Task: estimate the rVV10 result for C$_{54}$H$_{58}$Sn$_{2}$ [P$\bar{1}$].
Answer: mass per unit volume 1.490 g/cm3, mean NN distance 1.164 Å, unit-cell edge length a 9.151 Å, b lattice parameter 9.430 Å, unit-cell edge length c 13.45 Å and average Sn-site bond length (4 nearest neighbors) 2.191 Å

Q: What does DFT-r2SCAN give for AlWTiC [P$\bar{6}$m2] (+0.5% strain applied along the [1$\bar{1}$00] axis)?
A: The density of states within about 0.2 eV of the Fermi energy is 0.546 states/eV per atom, the strain energy is 0.287 meV/atom and the tension-positive uniaxial stress is 1.424 GPa.

Task: estimate the DFT (LDA) result for Sc3Se2S2 [C2/m].
Answer: density of states within about 0.2 eV of the Fermi energy 0.469 states/eV per atom

Q: What does MACE-MPA-0 (machine-learned potential) give for AgPd [P2$_{1}$/m]?
A: The E$_{f}$ is -0.04 eV atom⁻¹.